SnSi2GeO8 in P-4m2, No. 115 by SCAN (remark: doubtful: it includes the strain energy of another functional's geometry) -> formation energy from the elements -2.24 eV/atom
Al3InZn2O8 in R-3m, No. 166 by r2SCANh -> computed minimum direct energy gap 4.503 eV